Simulation summary

Crystal & Space group & Theory & Nearest-neighbor distance averaged over P atoms [Å] \\
\hline
Ba2SrIn2P4 & C2/m & DFT-HSE06 & 2.562 \\
Al3BP4 & Cm & DFT-r2SCAN & 2.121 \\
Na$_{4}$C$_{4}$P$_{3}$N & Fmm2 & DFT-r2SCAN & 1.578 \\
Na$_{4}$C$_{4}$PN$_{3}$ & Fmm2 & DFT-r2SCAN & 1.567 \\